Computed values

## Ag₂ZnSiO₄ in Pc
hybrid DFT (HSE06) results
computed band gap: 2.24 eV

## Y₂Au₃Al₅ in Ibam
DFT (r2SCAN) results
computed band gap: 0.00 eV

## AgGeIrO6 in C2/c
hybrid DFT (HSE06) results
computed band gap: 0.96 eV

## FeSn₂Te₂F₂ in P-4m2
hybrid DFT (HSE06) results
computed band gap: 0.93 eV

## PaO₂F in P3m1
DFT (r2SCAN) results
computed band gap: 3.30 eV

## Na2PdF4 in P21/c
GW (G0W0 from r²SCAN) results
computed band gap: 5.39 eV

## Ba3SrTa2O9 in P-3m1
hybrid DFT (HSE06) results
computed band gap: 4.97 eV

## Ag2GeSiSe4 in Pmn21
hybrid DFT (HSE06) results
computed band gap: 1.93 eV